Simulation summary

formula & case & method & remark & result \\
\hline
AlMe3 adsorbed on Mo(110), with half a layer of O in threefold hollows (2×1) & coverage 0.89 per nm², intact & r²SCAN+rVV10 & not checked against measurements; at best metastable, as a reacted form is lower in r2SCAN+rVV10 & adsorption energy relative to ½ Al2Me6 -0.95 eV \\
(101)-oriented alpha-cristobalite SiO₂ with 4.9 Q3 Si-OH surface sites per nm² & band of the antisymmetric C-H stretch of CH3 bonded to N (the lower in wavenumber of 2 such; 5 modes per cell) at the reacting site before the step O-Hf(C5H5)(NMe2)2* → O-HfH(C5H5)(NMe2)* + MeN=CH2 (earlier: HfCp(NMe2)3 binds at O-H and loses NMe2 as HNMe2), 1.6 nm² cell & r²SCAN+rVV10 & - & average length of the bonds undergoing the stretching vibration 1.100 Å; bond-projected interatomic force constant in Cartesian coordinates 27.9 eV/Å² \\